Calculated properties

Compound  Symmetry  Case  Functional  Defect formation enthalpy ΔHf [eV]
hafnium tantalum niobium nitride (Hf2TaNbN4)  #156  neutral tantalum-on-niobium antisite defect, 32-atom supercell, referenced to the pure elements  r2SCAN meta-GGA  0.2